Computed values

- SnBiSbTe4, sheet, +2% uniaxial strain in its plane, at right angles to a shortest lattice vector: DFT (LDA) electron affinity 4.8 eV
- Nb4AsP3 (Pmm2): DFT (PBEsol) volume 16 Å³/atom
- MgPd (Pm-3m), on the lattice of MgAu: BLYP (remark: without LO-TO splitting) top optical phonon 164 cm-1
- CaPbSn2O6 (P4/mmm, tetragonal): DFT (PBEsol) energy of formation -1.8 eV/atom
- Cu3Au-type AuAg3: DFT (r2SCAN) volume 17 Å³/atom
- KScSn2O6 (Amm2), on the lattice of KScTi2O6: DFT (r2SCAN) hole mass (harmonic mean over directions) 1.569 m_e
- HfCr5CN5 (P3m1, trigonal): DFT (PBE) (remark: doubtful) density of states within about 0.4 eV of the Fermi level 0.613 states/eV per atom
- SnZnSSe (R3m, rhombohedral): DFT (PBEsol) energy of formation -0.4 eV/atom
- YGaN2 (Pmc21, orthorhombic): DFT (PBEsol) (remark: doubtful) mean electronic relative permittivity 6.867, long-wavelength refractive index (mean over directions) 2.621
- Na3Li3Cl4I2 (P2/m), +1.5% biaxial strain in the (100) plane: DFT (PBEsol) lattice constant a 6.862 Å, lattice constant b 4.056 Å, lattice constant c 9.837 Å, density 2.944 g/cm³, mean distance to the nearest neighbour 2.717 Å, shortest distance from Cl to its first shell of neighbours 2.591 Å
- CaPd2As2 (I4/mmm, tetragonal), +3% biaxial strain in the (001) plane, other dimensions held: DFT (PBE) density of states within about 0.2 eV of the Fermi level 0.420 states/eV per atom, energy relative to the unstrained cell 17.74 meV/atom, mean in-plane stress, positive in tension 4.421 GPa
- TaNb5N6 (R32, rhombohedral), at 9 GPa: DFT (PBE) volume 11 Å³/atom